Calculated properties

Task: estimate the LAK on r2SCAN geometries result for a Zn atom (bonded to 4 O; 3.80 Å from the defect) at an O vacancy (charge +2; the missing O was bonded to 1 In, 1 Ga and 2 Zn; nearest metals Zn at 2.6 Å, In at 2.6 Å, Ga at 2.7 Å, Zn at 2.8 Å and Ga at 3.2 Å) in amorphous 1:1:4 indium-gallium-zinc oxide (remark: such values missed their lab check; a learned potential made the glass).
Answer: ⁶⁷Zn quadrupole coupling C_Q (eQV_zz/h) 30.3 MHz

Task: estimate the r²SCAN result for a Zn atom (bonded to 4 O at 1.91 to 2.08 Å) in amorphous ternary oxide containing gallium and zinc in a mole ratio of 1 to 5 (pristine, quenched model 7) (remark: such values missed their lab check; a learned potential made the glass).
Answer: ⁶⁷Zn quadrupole coupling C_Q (eQV_zz/h) -24.4 MHz and quadrupolar asymmetry parameter η$_{Q}$ 0.50

Task: estimate the LAK on r2SCAN geometries result for a Zn atom (bonded to 4 O; 3.76 Å from the defect) at interstitial H (charge -1; as H on metal; nearest metals Zn at 1.6 Å, In at 1.9 Å, Ga at 2.5 Å, Ga at 3.0 Å and Ga at 3.4 Å) in amorphous 1:1:2 indium-gallium-zinc oxide (remark: such values missed their lab check; a learned potential made the glass; usually not the lowest form at this charge; includes a lasting rearrangement of the glass).
Answer: ⁶⁷Zn quadrupole coupling C_Q (eQV_zz/h) -27.1 MHz

Task: estimate the HSE06 on r2SCAN geometries result for a Zn atom (bonded to 4 O at 1.93 to 2.09 Å) in amorphous ternary oxide containing gallium and zinc in a mole ratio of 1 to 1 (pristine, quenched model 7) (remark: such values missed their lab check; a learned potential made the glass).
Answer: ⁶⁷Zn quadrupole coupling C_Q (eQV_zz/h) -15.7 MHz

Q: What does LAK on r2SCAN geometries give for a Zn atom (bonded to 4 O; 3.79 Å from the defect) at an O vacancy (charge +2; the missing O was bonded to 1 In and 3 Zn; nearest metals Zn at 2.0 Å, Zn at 2.1 Å, Zn at 2.5 Å, In at 2.8 Å and In at 2.9 Å) in amorphous ternary oxide containing indium and zinc in a mole ratio of 1 to 2 (remark: such values missed their lab check; a learned potential made the glass; includes a lasting rearrangement of the glass)?
A: The ⁶⁷Zn quadrupole coupling C_Q (eQV_zz/h) is -18.4 MHz.

Task: estimate the r²SCAN result for a Zn atom (bonded to 4 O; 3.18 Å from the defect) at an O vacancy (charge +2; the missing O was bonded to 1 Ga and 3 Zn; nearest metals Zn at 2.0 Å, Zn at 2.0 Å, Ga at 2.2 Å, Zn at 2.8 Å and Ga at 3.0 Å) in amorphous In-Ga-Zn oxide (In:Ga:Zn = 1:3:6) (remark: such values missed their lab check; a learned potential made the glass; includes a lasting rearrangement of the glass).
Answer: ⁶⁷Zn quadrupole coupling C_Q (eQV_zz/h) -19.0 MHz and quadrupolar asymmetry parameter η$_{Q}$ 0.57

Q: What does r²SCAN give for a Zn atom (bonded to 4 O at 1.91 to 2.07 Å) in amorphous Ga-Zn oxide (Ga:Zn = 1:2) (defect-free, quenched sample 4) (remark: such values missed their lab check; a learned potential made the glass)?
A: The ⁶⁷Zn quadrupole coupling C_Q (eQV_zz/h) is 31.7 MHz and the quadrupolar asymmetry parameter η$_{Q}$ is 0.24.

Q: What does r²SCAN give for a Zn atom (neighbours O at 1.96, 2.07 and 2.23 Å; H at 1.56 Å; nearest metal Zn at 2.79 Å; 1.56 Å from the defect) at interstitial H (charge -1; as H on metal; nearest metals Zn at 1.6 Å, Ga at 1.9 Å, Ga at 2.7 Å, Zn at 2.7 Å and Zn at 3.6 Å) in amorphous 1:3:2 indium-gallium-zinc oxide (remark: such values missed their lab check; a learned potential made the glass; usually not the lowest form at this charge)?
A: The ⁶⁷Zn quadrupole coupling C_Q (eQV_zz/h) is -36.1 MHz and the quadrupolar asymmetry parameter η$_{Q}$ is 0.72.

Task: estimate the HSE06 on r2SCAN geometries result for a Zn atom (bonded to 3 O; to 4 O without the defect; 1.67 Å from the defect) at an O vacancy holding one H (charge -1; as H on metal; the missing O was bonded to 2 In and 2 Zn; nearest metals Zn at 1.7 Å, In at 1.8 Å, Zn at 2.0 Å, In at 2.4 Å and In at 3.5 Å) in amorphous 2:1:3 indium-gallium-zinc oxide (remark: such values missed their lab check; a learned potential made the glass; it may ionize in a larger cell; metals trap two of the electrons, and in HSE06 such forms are almost never as stable as charge +1).
Answer: ⁶⁷Zn quadrupole coupling C_Q (eQV_zz/h) -13.9 MHz

Task: estimate the HSE06 on r2SCAN geometries result for a Zn atom (bonded to 5 O; 3.96 Å from the defect) at an O vacancy (charge +2; the missing O was bonded to 4 Zn; nearest metals Zn at 1.9 Å, Zn at 2.0 Å, Zn at 2.1 Å, Zn at 2.9 Å and Zn at 3.3 Å) in amorphous ternary oxide containing indium and zinc in a mole ratio of 1 to 5 (remark: such values missed their lab check; a learned potential made the glass).
Answer: ⁶⁷Zn quadrupole coupling C_Q (eQV_zz/h) 13.9 MHz

Q: What does r²SCAN give for a Zn atom (with a share of the trapped electrons; neighbours O at 1.92, 1.95 and 2.33 Å; nearest metal In at 2.51 Å; 2.68 Å from the defect) at interstitial H (charge -1; as a hydroxyl; nearest metals Zn at 2.5 Å, Zn at 2.6 Å, Zn at 2.7 Å, Zn at 2.7 Å and In at 2.9 Å) in amorphous ternary oxide containing indium and zinc in a mole ratio of 1 to 3 (remark: such values missed their lab check; a learned potential made the glass; it may ionize in a larger cell; metals trap two of the electrons, and in HSE06 such forms are almost never as stable as charge +1; includes a lasting rearrangement of the glass)?
A: The ⁶⁷Zn quadrupole coupling C_Q (eQV_zz/h) is 30.7 MHz and the quadrupolar asymmetry parameter η$_{Q}$ is 0.47.

Task: estimate the LAK on r2SCAN geometries result for a Zn atom (bonded to 4 O; 3.67 Å from the defect) at interstitial H (charge -1; as H on metal; nearest metals Zn at 1.7 Å, Ga at 2.0 Å, Zn at 2.0 Å, Ga at 3.1 Å and Zn at 3.2 Å) in amorphous 2:1:2 indium-gallium-zinc oxide (remark: such values missed their lab check; a learned potential made the glass; usually not the lowest form at this charge; the sign means little, as η is near 1).
Answer: ⁶⁷Zn quadrupole coupling C_Q (eQV_zz/h) -17.3 MHz

Task: estimate the HSE06 on r2SCAN geometries result for a Zn atom (bonded to 4 O; 3.82 Å from the defect) at an O vacancy holding one H (charge +1; as H on metal; the missing O was bonded to 2 Ga and 2 Zn; nearest metals Zn at 1.9 Å, Ga at 1.9 Å, Zn at 2.4 Å, Ga at 2.4 Å and Zn at 3.4 Å) in amorphous ternary oxide containing gallium and zinc in a mole ratio of 2 to 1 (remark: such values missed their lab check; a learned potential made the glass).
Answer: ⁶⁷Zn quadrupole coupling C_Q (eQV_zz/h) 26.2 MHz

Q: What does HSE06 on r2SCAN geometries give for a Zn atom (bonded to 4 O at 1.90 to 2.29 Å) in amorphous 3:1:1 indium-gallium-zinc oxide (pristine, quenched model 7) (remark: such values missed their lab check; a learned potential made the glass)?
A: The ⁶⁷Zn quadrupole coupling C_Q (eQV_zz/h) is 38.3 MHz.

Task: estimate the r²SCAN result for a Zn atom (bonded to 4 O at 1.94 to 2.05 Å) (the lower in coupling of 2 such) in amorphous In-Ga-Zn oxide (In:Ga:Zn = 5:1:6) (defect-free, quenched sample 6) (remark: such values missed their lab check; a learned potential made the glass).
Answer: ⁶⁷Zn quadrupole coupling C_Q (eQV_zz/h) 19.7 MHz and quadrupolar asymmetry parameter η$_{Q}$ 0.33

Q: What does r²SCAN give for a Zn atom (bonded to 3 O; 3.97 Å from the defect) at interstitial H (charge -1; as a hydroxyl; nearest metals Ga at 2.4 Å, Ga at 2.4 Å, Zn at 2.6 Å, Ga at 3.2 Å and Ga at 3.3 Å) in amorphous InGaZnO$_{4}$ cooled from the melt at 3 K/ps (remark: such values missed their lab check; a learned potential made the glass; it may ionize in a larger cell; metals trap two of the electrons, and in HSE06 such forms are almost never as stable as charge +1)?
A: The ⁶⁷Zn quadrupole coupling C_Q (eQV_zz/h) is 52.0 MHz and the quadrupolar asymmetry parameter η$_{Q}$ is 0.32.

Q: What does r²SCAN give for a Zn atom (bonded to 4 O at 1.92 to 2.21 Å) in amorphous 1:2:1 indium-gallium-zinc oxide (pristine, quenched model 8) (remark: such values missed their lab check; a learned potential made the glass)?
A: The ⁶⁷Zn quadrupole coupling C_Q (eQV_zz/h) is 32.5 MHz and the quadrupolar asymmetry parameter η$_{Q}$ is 0.24.

Q: What does HSE06 on r2SCAN geometries give for a Zn atom (bonded to 4 O; 3.74 Å from the defect) at an O vacancy holding one H (charge -1; as H on metal; the missing O was bonded to 1 In and 2 Zn; nearest metals Zn at 1.7 Å, Zn at 1.9 Å, In at 2.1 Å, Zn at 3.3 Å and Zn at 3.5 Å) in amorphous In-Zn oxide (In:Zn = 1:1) (remark: such values missed their lab check; a learned potential made the glass; it may ionize in a larger cell; metals trap two of the electrons, and in HSE06 such forms are almost never as stable as charge +1)?
A: The ⁶⁷Zn quadrupole coupling C_Q (eQV_zz/h) is 26.7 MHz.